Calculated properties

crystal; space group; case; functional; average nearest-neighbor distance [angstrom]; minimum distance from Ni to its nearest neighbors [angstrom]; longest Ni–neighbour distance in the first coordination sphere [angstrom]
L10 NiPt; P4/mmm; +2.4% biaxial strain in (100), no Poisson relaxation; PBEsol; 2.651; 2.651; 2.744